r²SCAN+rVV10 predicts that interstitial O near the interface of amorphous SiO2 on monolayer MoS2 (0.1 Å into the monolayer MoS2 from interface 1, bonded to 1 S at charge 0, bonded to 1 S at charge -2) (remark: one site in one model; one charge is only metastable; includes a wider rearrangement of the stack; not converged with the cell's size; a charge may be bound only by the small cell; the same calculation in HSE06 missed its lab check) has a transition level above valence band of monolayer MoS2 (-1/-2) of 1.99 eV.
TASK predicts that the sulfur vacancy with added NH near the interface of amorphous Al<sub>2</sub>O<sub>3</sub> on monolayer MoS<sub>2</sub> (within 1L MoS<sub>2</sub>, 1.5 Å away from interface no. 1) (remark: one site in one model; the passivant doesn't stay bonded at the defect; the same calculation in HSE06 missed its lab check) has a transition level above valence band of monolayer MoS2 (+2/+1) of 0.24 eV, a transition level above valence band of monolayer MoS2 (+2/0) of 0.15 eV and a transition level above valence band of monolayer MoS2 (+1/0) of 0.07 eV.
TASK gives a (V_S + 2F) defect near the interface of amorphous HfO<sub>2</sub> with a MoS<sub>2</sub> monolayer (within 1L MoS<sub>2</sub>, 1.5 Å away from interface no. 1) (remark: one site in one model; one charge is only metastable; the same calculation in HSE06 missed its lab check) a transition level above valence band of monolayer MoS2 (-1/-2) of 2.12 eV and a transition level above valence band of monolayer MoS2 (-2/-3) of 2.50 eV.